crystal & symmetry & method & result & expt. \\
\hline
BaLaI5 & P21/m & r²SCAN+rVV10 & ρ 4.90 g/cc; energy relative to the most stable decomposition products 62 meV per atom; cohesive energy 3.81 eV atom⁻¹ & - \\
Mg2CuSb2 & I-42d & r2SCAN meta-GGA & ρ 5.28 g/cc; cohesive energy 2.79 eV atom⁻¹; total DOS at the Fermi energy 0.422 per eV per atom & - \\
Dy2ScNbO7 & Imma & r2SCAN meta-GGA & ρ 6.93 g/cc; energy relative to the most stable decomposition products 49 meV per atom & - \\
intermetallic SmLu2Pd2 & Cmmm, No. 65 & r2SCAN meta-GGA & ρ 10.19 g/cc; energy relative to the most stable decomposition products 23 meV per atom; total DOS at the Fermi energy 0.63 per eV per atom & - \\
YRu2P2 (yttrium ruthenium phosphide) & I4/mmm, No. 139 & DFT (PBEsol) & ρ 7.69 g/cc; total DOS at the Fermi energy 0.37 per eV per atom & - \\
Ra2BaTiO5 (radium barium titanium oxide) & C2/m, No. 12 & r2SCAN meta-GGA & ρ 7.50 g/cc; energy relative to the most stable decomposition products 45 meV per atom; cohesive energy 5.70 eV atom⁻¹ & - \\
BaAlSi & P4/nmm & DFT (PBE) & ρ 3.55 g/cc; cohesive energy 3.63 eV atom⁻¹; total DOS at the Fermi energy 0.64 per eV per atom & - \\
La3ThN4 (lanthanum thorium nitride) & R-3m, No. 166 & DFT (PBE) & ρ 7.96 g/cc; energy relative to the most stable decomposition products -4 meV per atom; cohesive energy 6.41 eV atom⁻¹; total DOS at the Fermi energy 0.21 per eV per atom & - \\
La3Ti2N6 & I4/mmm & r2SCAN meta-GGA & ρ 6.19 g/cc; energy relative to the most stable decomposition products -66 meV per atom; cohesive energy 6.17 eV atom⁻¹; total DOS at the Fermi energy 0.24 per eV per atom & - \\
Ni11Bi3As10 (nickel bismuth arsenide) & P21/m, No. 11 & r2SCAN meta-GGA & ρ 8.66 g/cc; energy relative to the most stable decomposition products 38 meV per atom; cohesive energy 3.84 eV atom⁻¹; total DOS at the Fermi energy 0.49 per eV per atom & - \\
mercury polonide (HgPo) & F-43m, No. 216 & r²SCAN+rVV10 & ρ 8.95 g/cc; cohesive energy 1.62 eV atom⁻¹; total DOS at the Fermi energy 0.018 per eV per atom & HgPo (halite type, Fm-3m): density = 11.1 g/cm³ \\
intermetallic NaHf2RuAu2 & P4/mmm, No. 123 & r2SCAN meta-GGA & ρ 12.64 g/cc; cohesive energy 5.01 eV atom⁻¹; total DOS at the Fermi energy 0.537 per eV per atom & - \\